Simulation summary

* SrLaCu₁₀ intermetallic (#191): SevenNet-0 (machine-learned potential) volume 15.9 Å³ per atom
* bismuth telluride (Bi₂Te₃), 2D slab: r2SCAN+D3(BJ) (remark: doubtful) hole mass (harmonic mean over directions) 0.556 m_e
* MoIrCoNi (Pmmm): PBE volume 12.8 Å³ per atom
* MgSnAs2 (Ima2): PBE energy of formation -0.09 eV per atom
* chalcopyrite AgGaSe₂: r2SCAN lowest optical phonon at the zone centre (negative if imaginary) 24.79 cm⁻¹
* PbSi₃C₂Ge₂ (#156): PBEsol+D3 volume 17.4 Å³ per atom
* titanium silicide (TiSi) (#65), +1.5% biaxial strain in the (001) plane: PBE (remark: without LO-TO splitting) top optical phonon 349 cm⁻¹
* indium aluminum gallium sulfide (InAl₂GaS₆) (#146), +3.6% biaxial strain in the (11-20) plane, other dimensions held: HSE06@PBE calculated smallest direct gap 2.237 eV
* TaCo3 (R-3m), +1.2% biaxial strain in the (0001) plane: PBEsol calculated band gap 0.00 eV
* KCdSb (P4/nmm): B3LYP calculated band gap 0.00 eV
* tantalum phosphide (TaP) (#187): SCAN energy of formation -0.94 eV per atom
* InGaSSe (P-6m2), +0.75% biaxial strain in the (0001) plane: PET-OMAD-S+D3(BJ) (machine-learned potential) lowest optical phonon at the zone centre (negative if imaginary) 24.49 cm⁻¹
* PbSrZrSnO6 (P4/mmm): vdW-DF-C09 mean electron mass 0.39 electron masses
* Ca2HfZrO6 (P4/mmm): MACE-MPA-0 (machine-learned potential) (remark: without LO-TO splitting) top optical phonon 828 cm⁻¹
* scandium niobium oxide (ScNbO₄) (#65): PET-OMat-S (machine-learned potential) volume 12.3 Å³ per atom
* ordered In₀.₂₅Ga₀.₇₅As (#156): PET-OMat-S (machine-learned potential) shear modulus (Hill average) 32.26 GPa, Young's modulus (Hill average) 81.15 GPa, elastic constant C11 101.1 GPa, elastic constant C12 39.30 GPa, elastic constant C13 25.10 GPa, elastic constant C33 121.1 GPa